HgCd<sub>5</sub>S<sub>5</sub>Te [#156] was studied in Stillinger-Weber (force field), where its lowest optical phonon at the zone centre (negative if imaginary) equals 34.87 cm⁻¹.
Within PET-OMat-S (machine-learned potential), Co<sub>3</sub>RuMoTi [#160] is found to have a lowest optical phonon at the zone centre (negative if imaginary) of -81.01 cm⁻¹.